Relaxed structures from a DFT study of interstitial O near the interface of orthorhombic Hf0.5Zr0.5O2(100) on amorphous Al2O3

They can include metastable forms and reference structures, such as a clean host or a free molecule. Learned potentials proposed many of the starting structures, and made any amorphous part.

A periodic cell (Al54Hf25O182Zr25), relaxed in r2SCAN:
286
Lattice="11.3069 0 0 0.0483 11.343 0 0 0 24.4208" pbc="T T T"
O 7.109 3.952 0.031
O 6.189 1.591 0.077
O 3.615 8.177 0.112
O 7.527 8.686 0.114
O 4.483 10.773 0.096
O 1.377 3.398 0.159
O 4.692 4.478 0.219
O 8.617 6.111 0.154
O 10.08 10.073 0.384
O 8.999 2.172 0.519
O 11.125 6.442 0.514
O 1.811 10.978 0.525
Zr 6.423 11.095 0.933
Zr 1.907 1.641 1.134
Zr 8.864 4.244 1.144
Zr 4.138 6.383 1.052
Zr 11.099 8.311 1.231
Hf 1.073 5.06 1.414
Hf 9.875 0.607 1.549
Hf 5.538 3.038 1.453
Hf 7.546 7.206 1.501
Hf 3.251 9.728 1.459
O 3.785 1.817 1.795
O 8.166 10.939 1.963
O 10.649 4.039 2.074
O 1.549 8.591 2.064
O 5.927 6.154 2.222
O 9.438 7.913 2.416
O 0.414 1.129 2.497
O 2.794 5.632 2.527
O 5.09 10.207 2.469
O 7.307 3.405 2.556
O 6.066 1.211 2.691
O 3.866 7.992 2.729
O 1.631 3.388 2.777
O 8.367 5.664 2.791
O 10.575 10.262 2.862
O 0.373 6.404 3.095
O 7.091 8.531 3.104
O 2.644 10.933 3.123
O 9.393 1.75 3.223
O 4.873 3.927 3.216
Zr 4.35 0.641 3.717
Zr 8.798 9.655 3.705
Zr 11.144 2.888 3.78
Zr 2.113 7.429 3.787
Zr 6.588 5.126 3.862
Hf 7.555 1.841 4.069
Hf 3.068 4.083 4.109
Hf 9.879 6.368 4.067
Hf 5.324 8.658 4.084
Hf 0.803 10.895 4.099
O 3.166 2.017 4.621
O 0.941 8.858 4.644
O 7.709 11.114 4.618
O 9.995 4.334 4.657
O 5.437 6.614 4.692
O 0.143 1.277 5.137
O 2.409 5.823 5.131
O 9.212 8.094 5.088
O 4.683 10.393 5.124
O 6.936 3.53 5.191
O 5.795 1.308 5.36
O 1.306 3.551 5.403
O 8.089 5.832 5.377
O 3.553 8.13 5.38
O 10.364 10.369 5.436
O 8.832 2.017 5.832
O 4.342 4.289 5.838
O 11.125 6.562 5.806
O 6.619 8.851 5.799
O 2.082 11.079 5.84
Zr 1.949 1.788 6.408
Zr 8.745 4.085 6.412
Zr 4.228 6.367 6.405
Zr 11.007 8.629 6.404
Zr 6.506 10.907 6.384
Hf 9.977 0.613 6.726
Hf 5.495 2.878 6.743
Hf 0.966 5.146 6.72
Hf 7.764 7.424 6.705
Hf 3.258 9.699 6.743
O 6.081 6.253 7.249
O 3.787 1.712 7.292
O 10.585 3.983 7.292
O 1.541 8.576 7.286
O 8.318 10.808 7.298
O 0.456 1.105 7.748
O 2.739 5.653 7.72
O 7.262 3.414 7.782
O 9.522 7.946 7.761
O 5.051 10.201 7.805
O 6.153 1.153 8.017
O 8.451 5.672 7.985
O 3.908 7.955 8.003
O 10.645 10.2 8.045
O 1.613 3.389 8.053
O 0.379 6.288 8.443
O 7.161 8.509 8.444
O 9.399 1.766 8.482
O 4.897 3.98 8.492
O 2.684 10.806 8.511
Zr 4.395 0.586 9.046
Zr 11.103 2.874 9.05
Zr 6.623 5.176 9.022
Zr 2.133 7.382 9.008
Zr 8.827 9.714 9.086
Hf 9.883 6.392 9.34
Hf 0.817 10.835 9.301
Hf 7.592 1.875 9.406
Hf 3.096 4.023 9.365
Hf 5.384 8.603 9.408
O 5.372 6.559 9.834
O 3.192 1.972 9.937
O 0.949 8.813 9.901
O 7.719 11.195 9.945
O 10.043 4.367 9.977
O 0.17 1.208 10.323
O 2.441 5.743 10.255
O 6.975 3.6 10.387
O 9.319 8.117 10.416
O 8.063 5.904 10.55
O 4.728 10.346 10.518
O 5.751 1.357 10.681
O 1.307 3.489 10.727
O 3.517 8.086 10.678
O 10.341 10.433 10.655
O 6.812 8.924 10.974
O 8.874 2.045 11.153
O 4.349 4.272 11.213
O 11.152 6.606 11.154
O 2.058 10.915 11.227
Zr 1.884 1.568 11.545
Zr 11.097 8.726 11.618
Zr 8.63 4.194 11.665
Zr 4.13 6.317 11.65
Zr 6.531 10.873 11.71
Hf 0.84 5.069 11.903
Hf 7.906 7.459 11.984
Hf 10 0.664 12.119
Hf 3.381 9.559 12.143
Hf 5.363 2.784 12.153
O 5.94 6.917 12.352
O 10.475 4.133 12.64
O 8.433 10.733 12.625
O 3.438 2.002 12.745
O 2.391 5.948 12.743
O 1.468 8.558 12.832
O 0.387 1.603 12.95
O 7.104 3.411 12.973
O 8.329 5.731 13.11
O 9.768 8.001 13.115
O 6.029 0.989 13.175
O 5.194 9.825 13.171
O 10.899 10.298 13.264
O 3.835 7.746 13.43
O 7.502 8.396 13.798
O 9.424 2.01 13.874
Al 10.977 2.983 13.933
O 1.39 3.869 13.872
Al 5.695 7.935 13.873
Al 9.088 9.584 13.92
O 2.807 10.436 13.936
O 4.455 3.822 14.123
Al 2.156 7.151 14.081
Al 2.928 2.927 14.177
Al 1.129 9.865 14.266
Al 7.916 2.729 14.363
O 0.377 6.332 14.465
Al 6.11 0.51 14.826
Al 7.698 5.747 14.758
O 5.967 6.143 14.789
Al 10.237 7.281 14.754
Al 4.108 9.937 15.084
Al 4.53 5.199 15.192
O 8.604 10.794 15.237
O 1.698 8.392 15.327
O 8.098 4.139 15.419
Al 1.019 4.928 15.407
O 2.801 5.792 15.358
O 10.301 8.924 15.427
O 7.15 10.471 15.39
O 6.962 1.836 15.501
O 2.332 2.158 15.55
O 5.259 8.569 15.49
O 10.83 3.87 15.576
O 8.956 6.573 15.742
O 0.784 10.968 15.702
O 4.779 0.1 15.802
Al 1.661 0.944 16.513
Al 9.392 4.003 16.645
O 3.232 9.904 16.64
Al 11.061 9.929 16.683
O 4.502 4.883 16.943
Al 6.175 8.19 16.969
Al 2.237 8.581 17.011
Al 8.253 10.339 16.978
Al 7.352 2.003 17.195
O 9.106 2.327 17.23
O 1.206 5.2 17.231
O 7.926 8.644 17.294
O 6.681 6.49 17.417
Al 2.969 5.618 17.49
Al 4.309 11.029 17.535
O 9.873 10.854 17.584
Al 8.589 6.888 17.674
O 7.367 0.332 17.793
O 0.485 1.438 17.756
O 3.138 7.333 17.804
O 2.784 0.678 17.865
O 6.48 3.229 17.932
Al 5.99 4.878 17.905
O 0.77 9.131 17.881
O 5.402 9.45 17.919
O 8.977 5.069 17.99
Al 10.135 1.217 18.174
O 10.361 7.121 18.278
Al 0.249 5.821 18.608
O 5.075 0.319 19.003
Al 1.646 1.087 19.192
O 3.134 5.312 19.309
Al 0.069 8.3 19.348
Al 6.901 0.101 19.489
O 1.241 6.957 19.518
Al 5.008 9.208 19.593
O 5.881 4.959 19.667
O 7.996 6.818 19.719
O 10.159 2.064 19.766
O 1.657 2.83 19.775
O 10.846 4.7 19.767
Al 3.083 7.213 19.776
O 3.232 9.196 19.828
O 5.003 7.477 19.874
Al 9.042 5.127 19.956
O 0.537 11.185 19.996
O 8.709 0.13 20.146
O 9.852 8.888 20.153
O 4.444 2.837 20.32
O 8.126 3.685 20.324
Al 3.039 3.863 20.261
Al 6.326 6.471 20.348
O 6.779 1.632 20.381
Al 0.048 3.163 20.412
Al 6.269 3.385 20.443
O 6.397 10.009 20.36
O 2.78 0.537 20.512
Al 4.46 1.085 20.455
Al 8.572 1.945 20.662
Al 2.066 10.233 20.746
Al 10.239 10.591 20.665
O 0.853 8.918 20.984
Al 8.914 7.694 21.15
O 9.326 5.984 21.565
O 3.06 7.153 21.81
O 2.501 4.283 21.947
O 5.011 0.302 21.979
O 7.751 8.715 22.042
O 0.184 2.735 22.122
O 6.438 6.264 22.083
Al 6.33 10.295 22.109
O 6.197 3.539 22.262
O 8.709 2.062 22.428
O 0.469 6.348 22.445
Al 0.276 8.108 22.421
O 2.791 10.089 22.419
O 10.314 10.554 22.419
Al 2.128 5.894 22.647
O 5.304 8.895 22.57
Al 3.602 8.546 22.803
Al 1.765 2.965 22.911
O 9.87 7.978 22.91
Al 3.642 0.137 23.107
Al 6.599 7.784 23.119
Al 10.059 5.992 23.293
O 2.719 1.592 23.384
Al 7.233 2.5 23.354
Al 10.165 2.456 23.436
Al 6.046 4.989 23.401
Al 8.855 9.582 23.41
O 7.438 10.871 23.392
O 10.034 4.217 23.776
O 0.822 8.928 23.842
Al 0.255 10.671 23.824
O 11.145 1.088 24.236
O 5.914 6.685 24.333
O 2.414 5.831 24.378

A periodic cell (Al54Hf25O182Zr25, charge +2), relaxed in r2SCAN:
286
Lattice="11.3069 0 0 0.0483 11.343 0 0 0 24.4208" pbc="T T T"
O 6.202 1.602 0.089
O 7.109 3.981 0.06
O 3.624 8.187 0.109
O 7.53 8.704 0.114
O 4.491 10.778 0.093
O 1.4 3.413 0.173
O 4.69 4.492 0.209
O 8.645 6.133 0.167
O 10.081 10.097 0.376
O 8.951 2.177 0.469
O 11.132 6.463 0.501
O 1.809 10.991 0.526
Zr 6.422 11.103 0.939
Zr 1.91 1.648 1.142
Zr 4.145 6.398 1.054
Zr 8.866 4.255 1.155
Zr 11.094 8.355 1.238
Hf 1.078 5.065 1.423
Hf 9.867 0.627 1.541
Hf 5.536 3.043 1.455
Hf 7.542 7.228 1.507
Hf 3.251 9.739 1.456
O 3.787 1.824 1.806
O 8.169 10.95 1.966
O 10.651 4.038 2.068
O 1.546 8.603 2.063
O 5.922 6.176 2.228
O 9.439 7.924 2.414
O 0.405 1.139 2.499
O 2.795 5.641 2.524
O 5.085 10.216 2.471
O 7.304 3.413 2.563
O 6.064 1.218 2.694
O 3.861 8.001 2.726
O 1.627 3.396 2.783
O 8.364 5.676 2.789
O 10.578 10.265 2.844
O 0.367 6.404 3.092
O 7.09 8.543 3.106
O 2.639 10.945 3.119
O 9.384 1.767 3.208
O 4.872 3.939 3.215
Zr 4.345 0.647 3.714
Zr 8.8 9.667 3.702
Zr 11.14 2.893 3.782
Zr 2.107 7.433 3.782
Zr 6.583 5.131 3.861
Hf 7.549 1.847 4.067
Hf 3.066 4.086 4.107
Hf 9.875 6.375 4.068
Hf 5.317 8.662 4.08
Hf 0.799 10.902 4.09
O 3.162 2.022 4.626
O 0.93 8.863 4.64
O 7.704 11.119 4.623
O 9.989 4.341 4.66
O 5.433 6.62 4.696
O 0.135 1.279 5.135
O 2.402 5.824 5.126
O 9.203 8.099 5.086
O 4.675 10.395 5.125
O 6.926 3.534 5.192
O 5.789 1.308 5.363
O 1.294 3.553 5.403
O 8.081 5.837 5.38
O 3.54 8.133 5.375
O 10.347 10.377 5.424
O 8.831 2.025 5.83
O 4.334 4.291 5.841
O 11.119 6.569 5.808
O 6.608 8.854 5.808
O 2.07 11.08 5.84
Zr 1.94 1.787 6.4
Zr 8.733 4.087 6.405
Zr 4.214 6.369 6.395
Zr 10.995 8.634 6.387
Zr 6.494 10.907 6.377
Hf 9.97 0.617 6.717
Hf 5.481 2.874 6.733
Hf 0.958 5.146 6.708
Hf 7.75 7.426 6.701
Hf 3.249 9.701 6.733
O 3.778 1.705 7.293
O 10.568 3.995 7.307
O 6.067 6.258 7.255
O 1.527 8.581 7.291
O 8.306 10.817 7.304
O 2.722 5.657 7.711
O 0.441 1.107 7.75
O 7.244 3.41 7.78
O 9.508 7.948 7.752
O 5.039 10.2 7.808
O 6.14 1.151 8.033
O 1.599 3.387 8.042
O 8.433 5.668 7.994
O 3.899 7.955 7.998
O 10.634 10.201 8.036
O 9.38 1.771 8.491
O 4.881 3.977 8.492
O 0.369 6.287 8.452
O 7.15 8.515 8.468
O 2.673 10.793 8.515
Zr 4.38 0.582 9.04
Zr 11.091 2.872 9.038
Zr 6.59 5.163 9.002
Zr 2.116 7.39 8.991
Zr 8.823 9.725 9.059
Hf 3.075 4.007 9.346
Hf 9.878 6.387 9.313
Hf 0.807 10.817 9.294
Hf 7.573 1.878 9.402
Hf 5.357 8.599 9.395
O 5.352 6.553 9.84
O 3.165 1.964 9.916
O 0.906 8.792 9.914
O 10.054 4.378 10.011
O 7.721 11.194 9.973
O 2.419 5.73 10.234
O 0.145 1.191 10.322
O 6.971 3.6 10.392
O 9.284 8.11 10.392
O 8.04 5.896 10.542
O 4.724 10.341 10.525
O 5.723 1.356 10.721
O 1.283 3.476 10.714
O 3.487 8.083 10.667
O 10.327 10.417 10.667
O 6.762 8.902 11.032
O 8.861 2.07 11.168
O 4.325 4.233 11.229
O 11.073 6.613 11.205
O 2.048 10.905 11.212
Zr 1.882 1.563 11.518
Zr 4.05 6.274 11.608
Zr 11.054 8.715 11.629
Zr 8.608 4.19 11.667
Zr 6.529 10.895 11.713
Hf 0.764 5.037 11.89
Hf 7.88 7.421 11.865
Hf 10.008 0.689 12.077
Hf 3.376 9.58 12.111
Hf 5.355 2.77 12.213
O 5.878 6.813 12.361
O 3.44 1.941 12.738
O 10.414 4.124 12.693
O 2.291 5.963 12.714
O 8.455 10.726 12.673
O 1.425 8.587 12.84
O 0.388 1.621 12.922
O 7.107 3.461 13.015
O 8.295 5.81 13.135
O 9.595 8.133 13.145
O 6.206 0.976 13.224
O 5.172 9.91 13.204
O 10.927 10.367 13.313
O 3.749 7.717 13.409
O 7.095 8.333 13.709
O 9.436 1.945 13.895
O 1.365 3.866 13.862
O 2.849 10.453 13.908
Al 10.974 2.957 13.958
Al 5.429 7.565 13.967
Al 9.279 9.841 14.045
Al 2.883 2.875 14.15
O 4.421 3.752 14.119
Al 2.067 7.154 14.074
Al 1.19 9.906 14.267
Al 7.936 2.7 14.359
O 0.295 6.37 14.503
Al 10.155 7.357 14.749
Al 6.494 0.339 14.836
Al 7.681 5.636 14.777
O 5.914 5.99 14.818
O 7.796 8.611 14.782
Al 4.238 9.968 14.991
Al 4.449 5.066 15.244
O 2.77 5.777 15.324
O 1.669 8.415 15.328
O 8.06 10.722 15.257
O 8.177 4.096 15.436
Al 0.994 4.941 15.412
O 7.014 1.831 15.527
O 5.229 8.459 15.49
O 10.251 9.024 15.465
O 2.332 2.146 15.552
O 10.852 3.831 15.606
O 8.857 6.634 15.725
O 0.819 10.993 15.69
O 5.178 11.27 15.801
Al 1.679 0.945 16.537
O 3.283 9.974 16.525
Al 9.436 3.93 16.705
Al 11.13 9.963 16.695
O 4.441 4.84 16.989
Al 6.133 8.156 17.011
Al 2.308 8.642 16.979
Al 8.293 10.312 17.006
Al 7.366 1.984 17.22
O 1.197 5.228 17.235
O 9.118 2.289 17.332
O 6.659 6.462 17.428
O 7.877 8.655 17.379
Al 2.943 5.646 17.539
O 9.889 10.866 17.513
Al 4.386 11.023 17.495
O 7.33 0.282 17.748
Al 8.565 6.905 17.734
O 0.491 1.4 17.785
O 3.166 7.366 17.785
O 2.839 0.682 17.855
O 6.497 3.241 17.91
Al 5.95 4.865 17.933
O 0.839 9.176 17.884
O 5.362 9.429 17.928
O 9.04 5.088 17.979
O 10.363 7.182 18.249
Al 10.143 1.166 18.299
Al 0.235 5.869 18.592
O 5.101 0.319 19.004
Al 1.681 1.112 19.186
O 3.15 5.355 19.34
Al 0.092 8.341 19.335
Al 6.924 0.115 19.465
O 1.253 6.993 19.496
Al 5.032 9.232 19.62
O 5.881 4.95 19.692
O 8.019 6.814 19.71
O 10.228 2.149 19.811
O 1.708 2.865 19.762
O 10.879 4.762 19.791
Al 3.096 7.25 19.791
O 5.031 7.494 19.88
O 3.253 9.211 19.85
O 8.83 0.199 19.975
Al 9.079 5.152 19.971
O 0.551 11.205 19.984
O 9.86 8.911 20.144
O 4.481 2.839 20.339
O 8.142 3.723 20.317
Al 3.086 3.888 20.273
Al 4.465 1.086 20.446
O 6.851 1.641 20.357
Al 0.12 3.232 20.433
Al 6.338 6.47 20.354
O 6.453 10.03 20.356
O 2.788 0.555 20.513
Al 6.292 3.381 20.481
Al 8.63 1.99 20.643
Al 2.081 10.253 20.75
Al 10.279 10.601 20.665
O 0.854 8.948 20.983
Al 8.933 7.72 21.159
O 9.33 6.003 21.579
O 3.06 7.182 21.81
O 5.025 0.309 21.965
O 2.546 4.308 21.957
O 7.757 8.723 22.042
O 0.241 2.784 22.139
O 6.451 6.266 22.088
Al 6.341 10.312 22.108
O 6.268 3.524 22.288
O 8.761 2.074 22.402
O 0.477 6.362 22.443
Al 0.291 8.125 22.42
O 2.795 10.113 22.425
O 10.307 10.587 22.414
Al 2.142 5.914 22.644
O 5.313 8.909 22.556
Al 3.61 8.571 22.803
Al 1.817 2.994 22.93
O 9.882 8.002 22.898
Al 3.662 0.155 23.105
Al 6.603 7.795 23.118
Al 10.075 6.007 23.301
O 2.747 1.609 23.4
Al 7.328 2.492 23.422
Al 10.205 2.482 23.418
Al 6.061 4.988 23.402
Al 8.858 9.602 23.409
O 7.451 10.892 23.386
O 10.039 4.232 23.783
O 0.822 8.949 23.843
Al 0.26 10.697 23.82
O 11.149 1.115 24.243
O 5.934 6.694 24.339
O 2.409 5.848 24.381

A periodic cell (Al54Hf25O182Zr25, charge +2), relaxed in r2SCAN:
286
Lattice="11.3069 0 0 0.0483 11.343 0 0 0 24.4208" pbc="T T T"
O 6.194 1.595 0.114
O 7.1 3.977 0.086
O 3.602 8.201 0.104
O 4.478 10.789 0.087
O 1.381 3.429 0.171
O 4.679 4.502 0.241
O 8.607 6.154 0.18
O 7.448 8.781 0.171
O 10.067 10.127 0.377
O 8.936 2.185 0.466
O 11.113 6.48 0.537
O 1.801 11.004 0.53
Zr 6.426 11.084 0.937
Zr 1.913 1.67 1.137
Zr 4.129 6.409 1.057
Zr 8.857 4.277 1.161
Zr 11.094 8.37 1.228
Hf 1.071 5.087 1.421
Hf 9.871 0.649 1.541
Hf 5.54 3.046 1.464
Hf 7.523 7.242 1.515
Hf 3.248 9.75 1.452
O 3.789 1.829 1.809
O 8.177 10.972 1.974
O 10.65 4.04 2.065
O 1.55 8.601 2.058
O 5.916 6.185 2.254
O 9.445 7.941 2.418
O 0.416 1.155 2.496
O 2.8 5.65 2.533
O 5.09 10.219 2.468
O 7.315 3.421 2.577
O 6.072 1.223 2.704
O 3.869 8.011 2.727
O 1.64 3.409 2.774
O 8.366 5.692 2.795
O 10.599 10.277 2.829
O 0.384 6.401 3.112
O 7.104 8.557 3.128
O 2.652 10.95 3.12
O 9.398 1.778 3.214
O 4.886 3.94 3.23
Zr 4.359 0.655 3.708
Zr 8.822 9.682 3.691
Zr 11.155 2.911 3.772
Zr 2.12 7.442 3.777
Zr 6.595 5.141 3.862
Hf 7.56 1.859 4.064
Hf 3.077 4.102 4.099
Hf 9.882 6.394 4.058
Hf 5.329 8.674 4.079
Hf 0.814 10.92 4.076
O 3.179 2.035 4.616
O 0.951 8.878 4.631
O 7.724 11.13 4.622
O 10 4.359 4.65
O 5.455 6.636 4.71
O 0.162 1.295 5.128
O 2.429 5.843 5.135
O 9.225 8.118 5.089
O 4.701 10.409 5.127
O 6.952 3.549 5.204
O 5.81 1.325 5.361
O 1.317 3.571 5.384
O 8.095 5.858 5.374
O 3.562 8.147 5.378
O 10.37 10.392 5.401
O 8.852 2.037 5.825
O 4.356 4.306 5.845
O 11.138 6.584 5.806
O 6.62 8.864 5.822
O 2.097 11.089 5.834
Zr 1.981 1.803 6.376
Zr 8.767 4.106 6.389
Zr 4.249 6.387 6.391
Zr 11.037 8.652 6.364
Zr 6.53 10.921 6.367
Hf 10.002 0.634 6.691
Hf 5.516 2.895 6.727
Hf 0.992 5.167 6.69
Hf 7.782 7.445 6.69
Hf 3.29 9.72 6.725
O 3.821 1.714 7.276
O 10.615 3.992 7.271
O 6.1 6.28 7.267
O 1.571 8.593 7.28
O 8.349 10.817 7.283
O 0.482 1.123 7.728
O 2.764 5.668 7.718
O 9.549 7.969 7.743
O 7.289 3.429 7.79
O 5.087 10.213 7.814
O 6.184 1.167 8.015
O 1.655 3.4 8.003
O 8.482 5.687 7.955
O 3.948 7.972 8.008
O 10.691 10.212 7.997
O 0.418 6.3 8.44
O 9.425 1.77 8.473
O 4.931 4.001 8.495
O 7.203 8.522 8.495
O 2.728 10.815 8.506
Zr 4.434 0.603 9.022
Zr 11.15 2.874 8.986
Zr 6.645 5.191 8.99
Zr 2.165 7.405 8.982
Zr 8.892 9.731 9.033
Hf 3.111 4.054 9.311
Hf 9.91 6.43 9.281
Hf 0.857 10.824 9.256
Hf 7.613 1.892 9.376
Hf 5.41 8.63 9.401
O 3.237 2.007 9.878
O 10.07 4.387 9.916
O 5.409 6.585 9.868
O 0.966 8.806 9.885
O 7.758 11.189 9.927
O 2.482 5.765 10.246
O 0.209 1.2 10.286
O 7.005 3.609 10.408
O 9.334 8.133 10.381
O 8.081 5.944 10.474
O 4.802 10.377 10.538
O 1.342 3.497 10.648
O 10.406 10.415 10.618
O 5.768 1.38 10.708
O 3.559 8.138 10.689
O 8.883 2.043 11.133
O 6.772 8.907 11.125
O 4.366 4.287 11.248
O 11.134 6.609 11.184
O 2.136 10.912 11.191
Zr 1.958 1.579 11.452
Zr 8.745 4.185 11.537
Zr 4.152 6.349 11.616
Zr 11.131 8.713 11.598
Zr 6.629 10.945 11.685
Hf 0.893 5.061 11.86
Hf 7.933 7.408 11.902
Hf 10.076 0.661 12.025
Hf 3.495 9.656 12.121
Hf 5.396 2.836 12.167
O 6.015 6.772 12.444
O 10.558 4.027 12.541
O 8.528 10.697 12.584
O 3.553 1.865 12.669
O 2.388 6.048 12.694
O 1.522 8.595 12.809
O 0.488 1.516 12.875
O 8.53 5.696 12.926
O 9.625 8.161 13.047
O 7.065 3.703 13.101
O 6.579 1.18 13.175
O 5.364 10.192 13.327
O 10.957 10.318 13.291
O 3.941 7.8 13.414
O 1.498 3.83 13.712
O 9.485 1.891 13.76
Al 11.081 2.877 13.806
O 2.897 10.435 13.914
Al 2.222 7.202 14.046
Al 9.264 9.816 13.99
Al 7.852 2.445 14.148
Al 2.922 2.743 14.104
Al 5.644 7.452 14.091
O 4.437 3.625 14.158
O 7.542 7.8 14.234
Al 1.226 9.88 14.236
Al 7.497 5.199 14.294
O 0.18 6.267 14.472
Al 10.061 7.276 14.574
Al 6.444 0.198 14.713
O 5.859 5.798 14.814
Al 4.268 9.956 15.013
O 8.31 6.817 15.075
O 7.965 10.497 15.128
O 8.313 3.954 15.245
O 2.765 5.773 15.228
Al 1.044 4.913 15.33
Al 4.38 4.96 15.264
O 1.663 8.37 15.298
O 2.276 1.99 15.445
O 11.059 3.6 15.446
O 10.137 8.885 15.412
O 7.055 1.679 15.474
O 5.292 8.467 15.49
O 0.761 10.892 15.672
O 5.156 11.287 15.814
Al 9.596 3.592 16.385
Al 1.593 0.874 16.512
O 3.265 9.94 16.514
Al 11.039 9.841 16.637
Al 8.218 10.303 16.885
O 4.361 4.83 17.021
Al 2.264 8.624 16.974
Al 7.328 1.954 17.144
Al 6.048 8.166 17.057
O 1.199 5.221 17.171
O 9.098 2.18 17.288
O 9.922 4.978 17.434
O 7.792 8.667 17.359
O 9.822 10.787 17.436
Al 4.339 11.038 17.484
Al 2.889 5.64 17.62
O 6.552 6.531 17.571
O 7.282 0.25 17.708
O 2.771 0.664 17.83
O 0.412 1.347 17.766
O 6.496 3.273 17.759
O 3.135 7.363 17.787
Al 5.912 4.865 17.932
O 0.77 9.12 17.85
O 5.291 9.44 17.961
Al 8.355 7.119 18.129
O 8.718 5.257 18.223
Al 10.069 1.06 18.337
O 10.188 7.259 18.301
Al 0.04 5.819 18.45
O 5.052 0.358 18.986
Al 1.619 1.12 19.157
Al 11.325 8.311 19.335
Al 6.864 0.117 19.417
O 3.119 5.371 19.395
O 1.141 6.934 19.401
Al 4.961 9.227 19.649
O 1.661 2.885 19.731
O 5.872 4.918 19.704
O 10.193 2.173 19.786
Al 2.986 7.259 19.8
O 3.177 9.223 19.838
O 8.846 0.213 19.89
O 10.793 4.809 19.853
O 7.866 6.947 19.884
O 4.921 7.495 19.924
O 0.497 11.195 19.965
Al 9.043 5.139 20.187
O 9.798 8.913 20.206
O 6.84 1.637 20.328
Al 3.041 3.888 20.291
O 6.41 10.04 20.345
Al 4.403 1.089 20.437
O 4.442 2.843 20.366
Al 0.075 3.258 20.414
O 8.096 3.723 20.409
Al 6.196 6.456 20.414
O 2.725 0.57 20.491
Al 8.61 1.998 20.637
Al 6.261 3.369 20.554
Al 2.019 10.266 20.737
Al 10.244 10.602 20.673
O 0.815 8.924 20.959
Al 8.874 7.768 21.269
O 9.237 6.051 21.691
O 2.965 7.209 21.811
O 4.981 0.315 21.949
O 2.499 4.318 21.966
O 0.207 2.795 22.123
O 6.333 6.267 22.139
O 7.692 8.769 22.115
Al 6.308 10.326 22.103
O 6.226 3.5 22.343
O 8.746 2.052 22.403
Al 0.252 8.138 22.421
O 2.741 10.14 22.414
O 10.287 10.622 22.416
O 0.42 6.376 22.462
O 5.248 8.929 22.541
Al 2.086 5.923 22.659
Al 3.54 8.589 22.801
Al 1.777 2.999 22.929
O 9.845 8.056 22.943
Al 3.632 0.164 23.107
Al 6.523 7.827 23.156
O 2.723 1.623 23.396
Al 10.184 2.49 23.412
Al 6.032 4.975 23.441
Al 10.053 6.032 23.368
Al 8.819 9.65 23.445
O 7.424 10.938 23.373
Al 7.329 2.475 23.452
O 10.018 4.243 23.791
O 0.809 8.97 23.83
Al 0.25 10.719 23.817
O 11.146 1.137 24.242
O 2.396 5.865 24.385
O 5.923 6.721 24.39
